Simulation summary

With HSE06, we obtain for Ga2AlAs2Sb [Cm] a calculated smallest direct gap of 1.125 eV. Calculations on the (0001) surface of V2Mn [P-3m1] (7.8 Å film) with LDA (remark: doubtful) yield a density of states within about 0.2 eV of the Fermi level of 1.059 states/eV per atom.